Simulation summary

TiVFe4Ge2 (#166)
functional: r2SCAN
net moment: 0.0 μB per atom